hydroxylated hexagonal La2O3(0001), with 10.0 OH per nm², band of the Mo-O stretch of O bonded to Mo (one mode per cell) at the reacting site after the step O-H* + MoO2Cl2 → O-MoO2Cl* + HCl, 1.2 nm² cell by r²SCAN+rVV10 (remark: one of several forms of this termination; the product may have lower forms) => average interatomic distance in the bonds that stretch 1.699 Å, axial component of the bond's Cartesian interatomic force constant 46.7 eV/Å²
F/Ni₂Al₃(101̄1) adlayer system with atomic F on the Al termination, 1.21 nm² of surface per periodic cell by r²SCAN+rVV10//rev-vdW-DF2 (remark: not checked against measurements) => average formation energy per adsorbate at a coverage of 0.8 nm⁻², relative to gas-phase F₂ -5.05 eV, average formation energy per adsorbate at a coverage of 4.1 nm⁻², relative to gas-phase F₂ -4.92 eV